First-principles data

GaAs (F-43m), N on As's site at the perfect screw dislocation, Burgers vector 1/2⟨110⟩, line along ⟨110⟩, core structure: glide set, reconstructed with a double period, one defect per 16.0 Å of line by dielectric-dependent r2SCAN hybrid on r2SCAN geometries (remark: the same calculation in r2SCAN missed its lab check in Si) => segregation energy to the dislocation for charge state 0, sign chosen so that positive means attraction 0.64 eV
zinc selenide (F-43m, #216), Cu_Zn at the Zn core of the 30° Shockley partial dislocation, Burgers vector 1/6⟨112⟩, line along ⟨110⟩, glide plane (111), core structure: glide set, unreconstructed, one defect per 16.0 Å of line by HSE06 on r2SCAN geometries (remark: the same calculation in r2SCAN missed its lab check in Si; includes the potential of a charged line, which depends on the cell) => segregation energy to the dislocation for charge state -1, sign chosen so that positive means attraction 0.91 eV
SiC (P63mc), interstitial Na at the C core of the basal 90° Shockley partial, 4H polytype, Burgers vector 1/3⟨1-100⟩, line along ⟨11-20⟩, glide plane (0001), core structure: glide set, with the single-period reconstruction, one defect per 12.3 Å of line by HSE06 on r2SCAN geometries (remark: the same calculation in r2SCAN missed its lab check in Si; the clean core has a lower form, which was corrected for) => segregation energy to the dislocation for charge state +1, sign chosen so that positive means attraction 2.11 eV
aluminum antimonide (F-43m, #216), Ga_Al at the Al core of the 90° Shockley partial dislocation, Burgers vector 1/6⟨112⟩, line along ⟨110⟩, glide plane (111), core structure: glide set, with the double-period reconstruction, one defect per 17.5 Å of line by dielectric-dependent r2SCAN hybrid on r2SCAN geometries (remark: the same calculation in r2SCAN missed its lab check in Si) => segregation energy to the dislocation for charge state 0, sign chosen so that positive means attraction 0.22 eV
cadmium telluride (F-43m, #216), Te vacancy at the Te-core 30° Shockley partial, 1/6⟨112⟩ Burgers vector, ⟨110⟩ line direction, (111) glide plane, lowest-energy core among those tried, defects 18.5 Å apart along the line by dielectric-dependent r2SCAN hybrid on r2SCAN geometries (remark: the same calculation in r2SCAN missed its lab check in Si; includes the potential of a charged line, which depends on the cell) => segregation energy to the dislocation for charge state +2, sign chosen so that positive means attraction 1.71 eV
aluminum arsenide (F-43m, #216), As-site O at the 30° Al-core Shockley partial, Burgers vector 1/6⟨112⟩, line along ⟨110⟩, glide plane (111), core structure: glide set, with its core atoms paired along the line, one defect per 16.1 Å of line by DFT-r2SCAN (remark: this method missed its lab check in Si) => segregation energy to the dislocation for charge state 0, sign chosen so that positive means attraction 0.98 eV
Si (Fd-3m), Be on Si's site at the Frank partial of interstitial type, Burgers vector 1/3⟨111⟩, line along ⟨110⟩, fault plane (111), core structure: 5/7 ring, with every atom fourfold, one defect per 15.4 Å of line by DFT-r2SCAN (remark: this method missed its lab check) => defect–dislocation binding energy at midgap E_F, q = 0 at the core and q = -2 in the bulk, positive for attraction 1.18 eV, segregation energy to the dislocation for charge state 0, sign chosen so that positive means attraction 1.57 eV, segregation energy to the dislocation for charge state -1, sign chosen so that positive means attraction 0.93 eV, segregation energy to the dislocation for charge state -2, sign chosen so that positive means attraction 0.44 eV
GaP (F-43m), As on Ga's site at the P core of the 30° Shockley partial, Burgers vector 1/6⟨112⟩, line along ⟨110⟩, glide plane (111), core structure: glide set, with its core atoms paired along the line, one defect per 15.4 Å of line by dielectric-dependent r2SCAN hybrid on r2SCAN geometries (remark: the same calculation in r2SCAN missed its lab check in Si) => defect–dislocation binding energy at midgap E_F, q = 0 at the core and q = +1 in the bulk, positive for attraction 1.26 eV
Au (Fm-3m), Mg on Au's site at the 1/2⟨110⟩ 60° dislocation, Burgers vector 1/2⟨110⟩, line along ⟨110⟩, glide plane (111), one defect per 8.7 Å of line by r2SCAN on PBEsol geometries (remark: this method missed its lab check in other metals) => defect–dislocation binding energy, positive for attraction 0.01 eV
gallium nitride (P6_3mc, #186), Co substituting for Ga at a c-type threading screw dislocation (TSD), screw dislocation, b = [0001], line parallel to b, lowest-energy core configuration found, 1 defect per 10.4 Å of dislocation length by dielectric-dependent r2SCAN hybrid on r2SCAN geometries (remark: the same calculation in r2SCAN missed its lab check in Si) => defect–dislocation binding energy at midgap E_F, q = 0 at the core and q = -1 in the bulk, positive for attraction 1.67 eV
Ge (Fd-3m), interstitial Ti at the Lomer edge dislocation, Burgers vector 1/2⟨110⟩, line along ⟨110⟩, glide plane (001), core structure: 5/7 ring, one defect per 16.1 Å of line by HSE06 on r2SCAN geometries (remark: the same calculation in r2SCAN missed its lab check in Si; may be much too strong, as the cell's other dislocations add to the shear; an electronic state is unsure; the crystal between the cell's cores is strongly sheared) => binding energy to the dislocation (positive = attractive) at a Fermi level 0.05 eV above the VBM 0.40 eV, binding energy to the dislocation (positive = attractive) at a Fermi level 0.14 eV above the VBM 0.49 eV
indium phosphide (F-43m, #216), In-site Fe at the 30° P-core Shockley partial, Burgers vector 1/6⟨112⟩, line along ⟨110⟩, glide plane (111), core structure: glide set, with its core atoms paired along the line, one defect per 16.7 Å of line by HSE06 on r2SCAN geometries (remark: the same calculation in r2SCAN missed its lab check in Si; includes the potential of a charged line, which depends on the cell) => binding energy to the dislocation (positive = attractive) at a Fermi level 0.55 eV above the VBM 0.30 eV, binding energy to the dislocation (positive = attractive) at a Fermi level 1.29 eV above the VBM 0.36 eV
silver (Fm-3m, #225), substitutional Bi (Ag site) at the 1/2⟨110⟩ dislocation of edge character, b = 1/2⟨110⟩, ξ ∥ ⟨112⟩, (111) glide plane, defect repeated periodically every 9.9 Å along the line by DFT-PBEsol (remark: the same calculation in r2SCAN missed its lab check) => defect–dislocation binding energy, positive for attraction 0.37 eV
niobium (Im-3m, #229), substitutional Sc (Nb site) at the 1/2⟨111⟩ dislocation of edge character, b = 1/2⟨111⟩, ξ ∥ ⟨112⟩, (110) glide plane, defect repeated periodically every 8.0 Å along the line by RPBE on PBEsol geometries (remark: the same calculation in r2SCAN missed its lab check in other metals) => defect–dislocation binding energy, positive for attraction 0.62 eV
BAs (F-43m), O on As's site at the As core of the 30° Shockley partial, Burgers vector 1/6⟨112⟩, line along ⟨110⟩, glide plane (111), core structure: glide set, with its core atoms paired along the line, one defect per 13.5 Å of line by dielectric-dependent r2SCAN hybrid on r2SCAN geometries (remark: the same calculation in r2SCAN missed its lab check in Si; includes the potential of a charged line, which depends on the cell; an electronic state is unsure) => defect–dislocation binding energy at midgap E_F, q = -1 at the core and q = 0 in the bulk, positive for attraction 2.71 eV
zinc oxide (P6_3mc, #186), Cd substituting for Zn at an undissociated basal screw dislocation, Burgers vector 1/3⟨11-20⟩, line along ⟨11-20⟩, core structure: shuffle set, in the middle of a six-membered ring, one defect per 12.9 Å of line by DFT-r2SCAN (remark: this method missed its lab check in Si) => binding energy to the dislocation (positive = attractive) at a Fermi level 0.01 eV above the VBM 0.53 eV, binding energy to the dislocation (positive = attractive) at a Fermi level 1.19 eV above the VBM 0.53 eV